Experimentally, undoped Sr2Ta2O7 (Cmcm) has a band gap of 4.5 eV. Within HISS, a N dopant on an O site (3-fold site) in Sr2Ta2O7 [C2/m] (1/21 substitution) (remark: doubtful) is found to have a theoretical largest energy gap near the Fermi level of 3.362 eV. The (10-10) surface of Mg5Zn [R32] (6.2 Å film) was studied in r²SCAN, where its DOS within ~0.2 eV of EF equals 0.393 states/eV per atom. Within PET-OMAD-S (machine-learned potential), a B dopant on a C site in Zr4CN3 [P-1] (1/4 substitution) is found to have a substitution energy E_sub of 0.9 eV. A Se dopant on a S site (site 2 of 7) in TiSn3S7Te [P3m1] (1/21 substitution) was studied in rVV10, where its substitution energy E_sub equals 0.4 eV. Within MS-B86bl, a neutral Au-on-I antisite (site 1 of 2) in RbAuI4O12 [C2] (36-atom cell) is found to have a net spin magnetic moment per cell of 1.999 μ_B and a maximum atom-resolved spin moment of 0.719 μ_B. A neutral Ge-site vacancy (site 3 of 4) in SnSi5C2Ge4 [P3m1] (36-atom supercell, referenced to the pure elements) was studied in r²SCAN, where its defect formation enthalpy ΔHf equals 2.4 eV. A Hg dopant on a Zn site in ScAuZnIn [F-43m] (1/8 substitution) was studied in r²SCAN, where its DOS within ~0.4 eV of EF equals 0.330 states/eV per atom. Within HSE06, a neutral S-site vacancy (site 2 of 4) in W2S2SeTe [P3m1] (36-atom supercell, referenced to the pure elements) (remark: doubtful: it includes the strain energy of another functional's geometry) is found to have a defect formation enthalpy ΔHf of 3.7 eV.